Computed values

Task: estimate the LDA result for Ga₂InP₂Sb in P3m1.
Answer: computed bandgap 0.00 eV

Q: What does GFN1-xTB (tight binding) give for B20 CoSi in P2₁3 ((111) in-plane biaxial strain of +2.4%, no out-of-plane cell relaxation)?
A: The wavenumber of the lowest-lying optical phonon at the Brillouin zone centre (negative if imaginary) is 145.4 cm^-1.

Task: estimate the PW91 result for C3Si5 in P3m1.
Answer: density of states N(E) averaged over approximately EF ± 0.2 eV 0.249 states/eV per atom

Task: estimate the LDA result for CoAg₄ in P-1.
Answer: magnetization M 0.00 μB/atom

Q: What does LDA give for ordered W₀.₅Mo₀.₅S₀.₅Te₁.₅ in P-3m1?
A: The computed bandgap is 0.00 eV.

Task: estimate the GW (G0W0@PBE) result for TiSiO₄ in Cmmm (in the GeSiO₄ lattice).
Answer: computed bandgap 2.99 eV

Q: What does PBE give for TiCSi₂O₈ in P3?
A: The ΔHf is -2.38 eV atom⁻¹.

Task: estimate the MACE-MPA-0+D3(BJ) (machine-learned potential) result for Al2AsSb in R3m (+2.4% biaxial strain in the (10-10) plane, other dimensions held).
Answer: wavenumber of the lowest-lying optical phonon at the Brillouin zone centre (negative if imaginary) 61.37 cm^-1